tetragonal platinum(II) sulfide, (001) in-plane biaxial strain of -2% by HSE06 -> theoretical bandgap energy 1.50 eV [measured: unstrained PtS (tetragonal, B17, P42/mmc): optical gap 0.8 eV (polycrystal)]
CdCl2-type CdBr2 (R-3m), +3% uniaxial strain along [11-20] by HSE06@PBE -> theoretical bandgap energy 3.72 eV [measured: unstrained CdBr2 (R-3m): band gap 4.5 eV]
GaB2N2P (I-4m2) by HSE03 -> theoretical bandgap energy 1.59 eV
gallium nitride by HSE06@PBE -> theoretical bandgap energy 3.20 eV [measured: band gap 3.44 eV (wurtzite, 300 K)]
KNa3I4 (Pm-3m) by r2SCAN -> theoretical bandgap energy 4.33 eV
TiNbCN (P3m1), cell parameters taken from NbMoCN by PBEsol -> theoretical bandgap energy 0.00 eV
hcp rhenium (P6$_3$/mmc), (0001) in-plane biaxial strain of -1.2% by r2SCAN -> theoretical bandgap energy 0.00 eV [measured: unstrained Re (P63/mmc): band gap 0 eV (a metal, no gap)]
TaNaN$_2$ (R$\bar{3}$m) by HSE06@PBE -> theoretical bandgap energy 2.36 eV
B1 cesium chloride by LDA -> theoretical bandgap energy 4.75 eV [measured: CsCl (Pm-3m): band gap 8.1 eV]
CaGa (Cmcm) by PBEsol -> theoretical bandgap energy 0.00 eV
Zr$_2$Nb$_2$CN (P4mm), cell parameters taken from Nb$_2$W$_2$CN by PBE -> theoretical bandgap energy 0.00 eV
aluminum arsenide, under 4 GPa by GW (G0W0@PBE) -> theoretical bandgap energy 1.96 eV [measured: AlAs (F-43m) at ambient pressure: band gap 2.16 eV (298 K)]
CaGaSiH (P3m1), on the lattice of SrGaSiH by r2SCAN -> theoretical bandgap energy 0.69 eV
wurtzite BP (P63mc), +2.4% biaxial strain in the (11-20) plane by GW (G0W0@PBE) -> theoretical bandgap energy 1.67 eV [measured: unstrained BP (zinc blende, F-43m): band gap 2.0 eV]
zinc selenide by LDA -> theoretical bandgap energy 1.29 eV [measured: band gap 2.7 eV (bulk)]
fluorite-type strontium chloride (Fm$\bar{3}$m), under 3 GPa by PBE -> theoretical bandgap energy 5.49 eV [measured: SrCl2 (Fm-3m) at ambient pressure: band gap 7.5 eV]